compound; system; theory; remark; Si-Cl Wiberg bond order (bond to the leaving group); intrinsic atomic orbital charge on the central Si [e]; intrinsic atomic orbital charge on the leaving Cl [e]
second transition state in the aqueous cleavage of the Si-Cl bond of SiCl(OH)2-Cl by water; "3 further explicit waters, in pure water, associative path; at this point: Si-Cl breaks and H transfer"; ωB97M-V/SMD//B3LYP-D4; a structure keeps a stray imaginary mode; 0.32; 1.69; -0.71